{"formula": "Tl2SbSe3", "sg": "C2/m", "xc": "r2SCAN+rVV10", "electrons per atom (filled shells, Se 4p)": 4.5, "band centre from the Fermi level (filled shells, Se 4p) [eV]": -2.70}
{"formula": "intermetallic Sr2Ag3InSn4", "sg": "P-4m2", "xc": "r2SCAN", "calculated band gap [eV]": 0.00}